Calculated properties

## AgBi3S6 [P-1], -0.8% uniaxial strain along [010]
r²SCAN results
remark: without LO-TO splitting
top zone-centre optical mode: 329 1/cm

## Sn2Si3C4Ge [P3m1]
GGA-PBEsol results
remark: without LO-TO splitting
top zone-centre optical mode: 802 1/cm

## tetragonal ordered Sn0.375Ge0.625 [P-4m2], under biaxial strain of -0.75% in the (110) plane
GGA-PBEsol results
lowest zone-center optical phonon frequency (negative if imaginary): 45.25 1/cm

## orthorhombic HfWGa [Imma]
PET-MAD-S 1.6 (machine-learned potential) results
lowest zone-center optical phonon frequency (negative if imaginary): 101.8 1/cm